Relaxed structures from a DFT study of Zr on Al's site in InAl3P4 (P-43m)

They can include metastable forms and reference structures, such as a clean host or a free molecule. Learned potentials proposed many of the starting structures, and made any amorphous part.

A periodic cell (Al17In6P24Zr, charge +1), relaxed in DD-RSH-CAM with forces of up to 0.19 eV/Å left:
48
Lattice="-5.5794 -5.5794 5.5794 -5.5794 5.5794 5.5794 -5.5794 0 -11.1589" pbc="T T T"
P -7.128 1.391 -6.985
Al -8.331 -2.774 -5.609
In -5.543 -0.022 -5.562
Al -8.411 2.805 -5.546
P -9.622 -4.18 -4.167
P -7.029 -1.462 -4.119
P -9.715 1.456 -4.11
Zr -11.166 -2.776 -2.783
Al -2.79 -0.013 -2.79
Al -8.312 0.05 -2.81
Al -11.161 2.793 -2.79
P -7.026 -4.125 -1.46
P -4.119 -1.46 -1.453
P -12.606 1.458 -1.468
P -7.009 1.476 -1.455
P -9.696 4.113 -1.464
P -9.593 -1.4 -1.408
Al -8.315 -2.81 0.038
In -11.168 0.021 0.016
In -5.58 -0.01 -0.004
Al -8.363 2.787 -0.003
P -12.599 -1.475 1.447
P -9.685 -4.125 1.457
P -1.464 -1.463 1.463
P -7.028 -1.448 1.478
P -9.696 1.462 1.456
P -4.138 1.455 1.461
P -7.04 4.123 1.45
Al -11.142 -2.794 2.779
Al -5.598 -2.792 2.8
Al -13.903 -0.038 2.811
Al -8.37 0.004 2.789
Al -2.841 -0.041 2.767
Al -11.146 2.789 2.796
Al -5.598 2.79 2.783
P -7.054 -4.124 4.122
P -9.712 -1.45 4.099
P -4.142 -1.478 4.135
P -7.048 1.463 4.124
P -4.132 4.115 4.118
Al -8.426 -2.811 5.542
In -11.156 -0.009 5.578
In -5.572 0.021 5.56
Al -8.379 2.788 5.585
In -5.616 5.558 5.558
P -7.147 -1.398 6.985
P -9.731 1.475 7.037
Al -8.427 0.049 8.39

A periodic cell (Al17In6P24Zr, charge -1, net moment 2 μB), relaxed in DD-RSH-CAM with forces of up to 0.12 eV/Å left:
48
Lattice="-5.5794 -5.5794 5.5794 -5.5794 5.5794 5.5794 -5.5794 0 -11.1589" pbc="T T T"
P -7.038 -1.448 -9.691
P -9.727 -1.502 -7.004
P -7.175 1.361 -6.951
Al -8.325 -2.818 -5.585
In -5.587 -0.019 -5.582
Al -8.417 2.771 -5.558
P -9.592 -4.177 -4.161
P -7.028 -1.474 -4.101
P -9.719 1.452 -4.089
Zr -11.216 -2.771 -2.788
Al -5.573 -2.789 -2.775
Al -8.323 0.028 -2.773
Al -2.79 -0.005 -2.794
Al -11.164 2.788 -2.787
P -7.028 -4.129 -1.458
P -12.596 1.449 -1.476
P -7.002 1.5 -1.465
P -9.692 4.128 -1.477
P -4.12 -1.453 -1.447
P -9.567 -1.41 -1.404
Al -8.315 -2.774 0.025
In -16.709 0.002 0.015
In -11.125 -0.016 -0.023
In -5.591 0.001 -0.002
Al -8.369 2.804 -0.011
P -9.679 -4.133 1.434
P -12.59 -1.494 1.422
P -7.029 4.133 1.443
P -7.024 -1.44 1.499
P -4.134 1.442 1.458
P -9.709 1.48 1.452
Al -11.134 -2.79 2.75
Al -5.611 -2.792 2.827
Al -13.896 -0.033 2.757
Al -8.373 0.031 2.786
Al -2.839 -0.048 2.815
Al -5.588 2.787 2.775
P -7.056 -4.144 4.139
P -9.712 -1.45 4.078
P -7.036 1.476 4.125
P -4.139 4.106 4.106
Al -8.421 -2.792 5.543
In -11.138 0.005 5.571
In -5.591 -0.001 5.588
Al -8.366 2.799 5.595
P -7.201 -1.368 6.942
P -9.739 1.497 7.051
Al -8.415 0.038 8.367

A periodic cell (Al17In6P24Zr, net moment 1 μB), relaxed in DD-RSH-CAM:
48
Lattice="-5.5794 -5.5794 5.5794 -5.5794 5.5794 5.5794 -5.5794 0 -11.1589" pbc="T T T"
P -7.176 1.376 -6.969
Al -8.309 -2.795 -5.607
In -5.56 -0.005 -5.596
Al -8.431 2.78 -5.551
P -9.563 -4.2 -4.186
P -7.014 -1.447 -4.127
P -9.73 1.448 -4.094
Zr -11.163 -2.776 -2.787
Al -2.792 -0.004 -2.793
Al -8.304 0.052 -2.794
Al -11.165 2.798 -2.789
P -7.018 -4.127 -1.46
P -4.122 -1.46 -1.465
P -12.598 1.444 -1.484
P -6.991 1.493 -1.462
P -9.686 4.123 -1.478
P -9.544 -1.383 -1.393
Al -8.307 -2.793 0.035
In -11.147 0.002 -0.01
In -5.58 -0.006 -0.008
In -0.019 0 0.009
Al -8.358 2.8 -0.013
P -9.687 -4.129 1.44
P -12.587 -1.496 1.418
P -9.689 1.467 1.444
P -1.473 -1.452 1.468
P -7.022 -1.437 1.483
P -4.139 1.446 1.461
P -7.037 4.119 1.462
Al -11.131 -2.786 2.762
Al -5.616 -2.79 2.816
Al -13.878 -0.046 2.777
Al -8.37 0.015 2.789
Al -2.858 -0.05 2.804
Al -11.15 2.786 2.782
Al -5.588 2.785 2.793
P -7.062 -4.13 4.139
P -9.718 -1.44 4.094
P -7.049 1.469 4.133
P -4.147 4.129 4.128
P -4.156 -1.5 4.156
Al -8.434 -2.792 5.546
In -11.16 -0.007 5.581
In -5.592 0.002 5.583
Al -8.383 2.798 5.59
P -7.196 -1.377 6.969
P -9.753 1.493 7.037
Al -8.442 0.051 8.369

A periodic cell (Al17In6P24Zr, charge -3, net moment 2 μB), relaxed in DD-RSH-CAM:
48
Lattice="-5.5794 -5.5794 5.5794 -5.5794 5.5794 5.5794 -5.5794 0 -11.1589" pbc="T T T"
P -7.046 -1.441 -9.675
P -9.724 -1.514 -6.989
P -7.2 1.399 -6.987
Al -8.298 -2.818 -5.589
In -5.593 0.03 -5.632
Al -8.444 2.761 -5.572
In -11.142 -5.542 -5.526
In -11.191 -0.043 -5.537
P -9.546 -4.168 -4.162
P -6.999 -1.458 -4.123
P -9.729 1.436 -4.092
Zr -11.164 -2.771 -2.779
Al -8.309 0.031 -2.788
Al -2.793 -0.003 -2.789
Al -11.164 2.775 -2.79
P -7.014 -4.132 -1.453
P -12.594 1.433 -1.487
P -7.001 1.508 -1.468
P -9.695 4.134 -1.489
P -4.12 -1.457 -1.449
P -9.514 -1.409 -1.399
Al -8.302 -2.79 0.034
In -11.124 -0.042 -0.044
In -5.6 -0.004 -0.006
Al -8.375 2.809 -0.021
P -9.684 -4.135 1.436
P -12.599 -1.51 1.407
P -9.709 1.471 1.439
P -7.02 -1.438 1.508
P -4.147 1.449 1.456
P -7.041 4.127 1.451
Al -11.136 -2.785 2.749
Al -5.61 -2.788 2.833
Al -13.879 -0.036 2.762
Al -8.368 0.039 2.789
Al -2.862 -0.037 2.819
Al -11.149 2.789 2.796
Al -5.593 2.787 2.785
P -7.061 -4.137 4.145
P -9.72 -1.439 4.066
P -7.03 1.468 4.142
P -4.164 4.123 4.122
Al -8.439 -2.79 5.544
In -11.137 -0.006 5.581
Al -8.362 2.804 5.601
P -7.223 -1.412 6.976
P -9.745 1.509 7.047
Al -8.432 0.03 8.362

A periodic cell (Al17In6P24Zr, charge -2, net moment 3 μB), relaxed in DD-RSH-CAM:
48
Lattice="-5.5794 -5.5794 5.5794 -5.5794 5.5794 5.5794 -5.5794 0 -11.1589" pbc="T T T"
P -7.042 -1.445 -9.678
P -9.72 -1.507 -6.993
P -7.179 1.39 -6.985
Al -8.31 -2.826 -5.587
In -5.596 0.018 -5.611
Al -8.433 2.75 -5.572
In -11.145 -5.558 -5.548
P -9.563 -4.186 -4.17
P -7.011 -1.465 -4.116
P -9.726 1.434 -4.093
Zr -11.159 -2.767 -2.786
Al -5.574 -2.789 -2.782
Al -8.31 0.032 -2.779
Al -2.791 -0.01 -2.791
Al -11.162 2.773 -2.79
P -7.018 -4.133 -1.453
P -12.598 1.435 -1.486
P -6.998 1.507 -1.464
P -9.701 4.133 -1.482
P -4.123 -1.456 -1.449
P -9.53 -1.397 -1.388
Al -8.31 -2.785 0.03
In -11.129 -0.023 -0.027
In -5.599 -0.008 -0.001
Al -8.377 2.81 -0.02
P -9.68 -4.136 1.439
P -12.601 -1.504 1.41
P -9.706 1.478 1.448
P -7.037 4.126 1.447
P -7.024 -1.443 1.508
P -4.145 1.449 1.455
Al -11.139 -2.784 2.743
Al -5.606 -2.786 2.836
Al -13.888 -0.035 2.763
Al -8.371 0.03 2.79
Al -2.854 -0.033 2.818
Al -5.588 2.792 2.784
P -7.063 -4.136 4.141
P -9.718 -1.446 4.07
P -7.036 1.477 4.131
P -4.151 4.115 4.119
Al -8.429 -2.784 5.551
In -11.138 -0.007 5.577
In -5.611 -0.024 5.603
Al -8.363 2.808 5.6
P -7.206 -1.399 6.969
P -9.743 1.508 7.045
Al -8.43 0.031 8.357
